- Mg27Ni8TcO36 [P4/mmm]: r²SCAN+U (remark: the magnetic order is undecided) largest atom-resolved magnetic moment 1.66 μB, FM stabilisation energy against the most favourable competing order -80 meV per magnetic atom